DFT-PBEsol gives In₂SiO in No. 122 a density of states within about 0.2 eV of the Fermi energy of 0.098 states/eV per atom.